First-principles data

CHfNNb (R3m) was studied in DFT (PBEsol), where its mean atomic volume equals 11.3 Å^3/atom.
Within PBEsol+D3(BJ), AlB<sub>3</sub>N<sub>4</sub> (Imm2) (at 4 GPa) (remark: doubtful) is found to have a reciprocal of the direction-averaged inverse hole effective mass of 1.118 mₑ.
AlBrCuI<sub>3</sub> (Cm) (at 1.5 GPa) was studied in PBE+D3(BJ), where its mean atomic volume equals 27.5 Å^3/atom.
Within DFT-LDA, TaSSe (P-6m2) is found to have a D(E) averaged from about 0.2 eV below to about 0.2 eV above E<sub>F</sub> of 0.772 states/eV per atom.
Cu<sub>2</sub>GaInO<sub>4</sub> (P-3m1) was studied in PBE+U+D3(BJ), where its bulk modulus K equals 131 GPa.
Hf<sub>2</sub>O<sub>6</sub>Th (C2/m) was studied in DFT (r2SCAN), where its total (electronic + ionic) dielectric constant equals 16.7.
Within PBEsol+D3, a nanosheet of AgBP<sub>2</sub>S<sub>6</sub> (-1.5% biaxial strain in its plane) (remark: doubtful: it relaxed to a cell whose proportions differ from the given one's by over 8%) is found to have a theoretical smallest direct gap of 1.169 eV.
Within DFT (r2SCAN), C<sub>7</sub>Mo<sub>6</sub>W (P-6m2) (+0.8% biaxial strain in the (11-20) plane) is found to have a unit-cell parameter a of 2.929 Å, a c-axis lattice parameter of 19.93 Å, a theoretical density of 9.523 g cm⁻³, a mean nearest-neighbour distance of 2.203 Å, a shortest C–X distance (X in the first shell) of 2.202 Å and a first-shell C bond distance (max.) of 2.215 Å.
Ba4PbSn5O15 (P4/mmm) was studied in DFT-LDA, where its mean atomic volume equals 13.6 Å^3/atom.
Cl<sub>6</sub>Cs<sub>2</sub>PbSn (P4/mmm) (+1.5% shear strain between [110] and [001]) was studied in PET-OMat-S (machine-learned potential), where its strain energy E<sub>s</sub> equals 0.137 meV per atom and its stress in shear equals 0.080 GPa.
InAlPAs (Pmm2) was studied in DFT (PBEsol), where its unit-cell parameter a equals 4.067 Å, its lattice parameter b equals 4.093 Å, its c-axis lattice parameter equals 5.773 Å, its theoretical density equals 4.280 g cm⁻³, its mean nearest-neighbour distance equals 2.451 Å and its shortest P–X distance (X in the first shell) equals 2.400 Å.
BaO<sub>6</sub>PbTi<sub>2</sub> (I4mm) (-1% biaxial strain in the (110) plane) was studied in DFT (PBE), where its perpendicular strain ε<sub>⊥</sub> along the (110) normal equals 0.822 %.